r²SCAN predicts that Ti2Mo5Co (space group Pmmm) has a mean atomic volume of 15.1 Å^3/atom.
SevenNet-0 (machine-learned potential) gives Sc₃VCo₄ intermetallic (space group R-3m) a shear modulus (VRH average) of 33.11 GPa, an E_Hill of 92.56 GPa, a stiffness matrix element C11 of 209.5 GPa, a stiffness matrix element C12 of 145.0 GPa, a stiffness matrix element C13 of 116.3 GPa and a stiffness matrix element C33 of 191.6 GPa.
BEEF-vdW gives BaPbAsCl (space group Pmm2) (remark: doubtful) a mean carrier speed at the Fermi energy of 3.042 10⁵ m/s.
r²SCAN predicts that Ga₄AlN₂P₃ (space group R3m) (at 10 GPa) has a cell parameter a of 3.479 Å, a c-axis length of 43.32 Å, a ρ_calc of 4.681 g/cm³, a mean nearest-neighbor separation of 2.086 Å and a ⟨dNN⟩ (P site, 4-fold coordination) of 2.229 Å.